First-principles data

formula	case	functional	remark	result
gas-phase reaction SiH2Br2 → SiBr2 + H2	-	RPBE//PBE0-D3(BJ)	not checked against measurements	reaction enthalpy at 298 K 109.5 kJ/mol
gas-phase reaction CH3CH(CH3)NCHCH3 → CH3CHCH2 + CH3CHNH	-	ωB97M(2)//PBE0-D3(BJ)	not checked against measurements	reaction enthalpy at 298 K 94.1 kJ/mol
gas-phase reaction Al(N(CH3)2)2Cl → AlH(N(CH3)2)Cl + CH3NCH2	-	optB88-vdW//PBE0-D3(BJ)	not checked against measurements	reaction enthalpy at 298 K 152.6 kJ/mol
gas-phase reaction NH2CH2CH2NH2 → CH2CH2NH2 + NH2	-	rev-vdW-DF2//PBE0-D3(BJ)	not checked against measurements	reaction enthalpy at 298 K 357.7 kJ/mol
gas-phase reaction SbH2(SH) → SbH + H2S	-	CCSD(T)//PBE0-D3(BJ)	not checked against measurements	reaction enthalpy at 298 K 122.8 kJ/mol
gas-phase reaction MoO2Br2 + Si(CH3)(OSiH3)3 → MoO2(CH3)Br + SiBr(OSiH3)3	second reactant: a molecular model of a methyl; surface modeled: a low-k organosilicate	PW6B95-D3(BJ)//ωB97X-D3(BJ)	not checked against measurements	reaction enthalpy at 298 K 46.5 kJ/mol
the gas-phase reaction cyclo[CHCHCHCHCHCHCHCH] → cyclo[CCHCHCCHCHCHCH] + H2	-	r²SCAN-D4//PBE0-D3(BJ)	not checked against measurements	reaction enthalpy at 298 K 268.9 kJ/mol
gas-phase reaction Si(CH3)2(N(CH3)2)2 + C6H5OH → Si(CH3)2(OC6H5)(N(CH3)2) + HN(CH3)2	second reactant: a molecular model of a phenolic hydroxyl; surface modeled: an oxidised carbon mask, or a resist	r²SCAN-D4//ωB97X-D3(BJ)	not checked against measurements	reaction enthalpy at 298 K -50.1 kJ/mol
the gas-phase reaction CH3CN → CH2CN + H	-	PBE0-D3(BJ)	-	reaction enthalpy at 298 K 384.4 kJ/mol; reaction entropy at 298 K and 1 bar 120 J/(mol K)
gas-phase reaction SiF3N(CH3)2 → SiF3N(CH2)(CH3) + H	-	r²SCAN+rVV10//PBE0-D3(BJ)	not checked against measurements	reaction enthalpy at 298 K 372.3 kJ/mol
gas-phase reaction CoBr2 + SiH4 → CoHBr + SiH3Br	-	r²SCAN-D4//PBE0-D3(BJ)	not checked against measurements	reaction enthalpy at 298 K 98.8 kJ/mol
gas-phase reaction Al(N(CH3)2)2Br → AlH(N(CH3)2)Br + CH3NCH2	-	RPBE//PBE0-D3(BJ)	not checked against measurements	reaction enthalpy at 298 K 119.7 kJ/mol
ligand-exchange pathway from GaF3 + AlH3 to GaHF2 + AlH2F in the gas phase	-	r²SCAN-D4//ωB97X-D3(BJ)	not checked against measurements	reaction enthalpy at 298 K -135.9 kJ/mol
gas-phase reaction MoCl5 + Si(OH)(CH3)(OSiH3)2 → Mo(OSi(CH3)(OSiH3)2)Cl4 + HCl	second reactant: a molecular model of a silanol beside a methyl; surface modeled: a low-k organosilicate	PW6B95-D3(BJ)//ωB97X-D3(BJ)	not checked against measurements	reaction enthalpy at 298 K -59.0 kJ/mol
gas-phase reaction SiH3(iPr) → SiH2 + C3H8	-	r²SCAN-D4//PBE0-D3(BJ)	-	reaction enthalpy at 298 K 235.5 kJ/mol
gas-phase reaction Se(NEtMe)2 + NH3 → Se(NH2)(NEtMe) + HNEtMe	-	ωB97M-V//PBE0-D3(BJ)	not checked against measurements	reaction enthalpy at 298 K 12.4 kJ/mol; Gibbs energy of reaction at 298 K and 1 bar 3 kJ/mol; Gibbs energy of reaction at 500 K and 1 bar -6 kJ/mol; Gibbs energy of reaction at 700 K and 1 bar -14 kJ/mol
the gas-phase oxidative addition RhCl(CO) + CH3CH2I → Rh(C2H5)ClI(CO)	-	CCSD(T)//ωB97X-D3(BJ)	the same calculation in ωB97M-V missed its lab check on transition metals' reaction enthalpies	reaction enthalpy at 298 K -185.4 kJ/mol
gas-phase abstraction pathway from Zn(CH3)2 + CH3 to Zn(CH2)(CH3) + CH4	-	r²SCAN-D4//ωB97X-D3(BJ)	-	reaction enthalpy at 298 K -18.8 kJ/mol
the gas-phase reaction Ti(OMe)4 + H2 → TiH(OMe)3 + MeOH	-	PBE0-D3(BJ)	not checked against measurements	reaction enthalpy at 298 K 132.7 kJ/mol; reaction entropy at 298 K and 1 bar 40 J/(mol K)
the gas-phase reaction NH3 + SiH(NH2)3 → H2 + Si(NH2)4	second reactant: a molecular model of a hydride on nitride; surface modeled: silicon nitride	CCSD(T)//ωB97X-D3(BJ)	not checked against measurements	reaction enthalpy at 298 K -63.7 kJ/mol
gas-phase reaction W(NtBu)2(OiPr)2 → W(NtBu)2(OH)(OiPr) + propene	-	r²SCAN-D4//PBE0-D3(BJ)	not checked against measurements	reaction enthalpy at 298 K 76.6 kJ/mol
ligand-exchange pathway from RuF5 + AlH(CH3)2 to RuHF4 + Al(CH3)2F in the gas phase	-	CCSD(T)//ωB97X-D3(BJ)	not checked against measurements	reaction enthalpy at 298 K -298.5 kJ/mol
gas-phase reaction Al(CH2CHCH2)I2 → Al(CH2CHCH)I + HI	-	r²SCAN-D4//PBE0-D3(BJ)	not checked against measurements	reaction enthalpy at 298 K 235.5 kJ/mol
the gas-phase reaction Ti(CH3CH(CH3)O)4 → Ti(CH3CH(CH2)O)(CH3CH(CH3)O)2 + CH3CH(CH3)OH	-	r²SCAN-D4//PBE0-D3(BJ)	not checked against measurements	reaction enthalpy at 298 K 225.9 kJ/mol
the gas-phase oxidative addition Ru(CO)4 + CH3CH2I → Ru(C2H5)I(CO)4	-	PBE0-D3(BJ)//ωB97X-D3(BJ)	the same calculation in ωB97M-V missed its lab check on transition metals' reaction enthalpies	reaction enthalpy at 298 K -144.8 kJ/mol
gas-phase reaction AlMe2(StBu) → AlMe2(SH) + Me2C=CH2	-	r²SCAN-D4//PBE0-D3(BJ)	not checked against measurements	reaction enthalpy at 298 K 63.4 kJ/mol
gas-phase reaction SeH(CF3) → Se + CHF3	-	ωB97M-V//PBE0-D3(BJ)	not checked against measurements	reaction enthalpy at 298 K 135.4 kJ/mol; Gibbs energy of reaction at 298 K and 1 bar 101 kJ/mol; Gibbs energy of reaction at 500 K and 1 bar 78 kJ/mol; Gibbs energy of reaction at 700 K and 1 bar 56 kJ/mol
the gas-phase reaction MoI4 + H2 → MoHI3 + HI	-	CCSD(T)//PBE0-D3(BJ)	not checked against measurements	reaction enthalpy at 298 K 119.8 kJ/mol
gas-phase reaction GeMe3(NHiPr) → GeHMe3 + HN=CMe2	-	PBE0-D3(BJ)	not checked against measurements	reaction enthalpy at 298 K 92.2 kJ/mol; reaction entropy at 298 K and 1 bar 166 J/(mol K)
the gas-phase reaction SiH3(OiPr) → SiH2 + iPrOH	-	ωB97M(2)//PBE0-D3(BJ)	not checked against measurements	reaction enthalpy at 298 K 314.5 kJ/mol
the gas-phase reaction ZrF3 → ZrF2 + F	-	optB88-vdW//PBE0-D3(BJ)	not checked against measurements; a ground state's spin is unsure	reaction enthalpy at 298 K 692.6 kJ/mol
gas-phase reaction Mg(NMe2)2 → MgH(NMe2) + MeN=CH2	-	r²SCAN-D4//PBE0-D3(BJ)	not checked against measurements	reaction enthalpy at 298 K 135.4 kJ/mol